Calculated properties

- gaseous NiI(NH2), name: amidoiodonickel: ωB97M-V//ωB97X-D3(BJ) Ni 3d character of the excess-electron orbital in the relaxed anion 85 %, Ni 4s character of the excess-electron orbital in the relaxed anion 12 %, root-mean-square radius of the excess electron's orbital at the optimized anion geometry 1.0 Å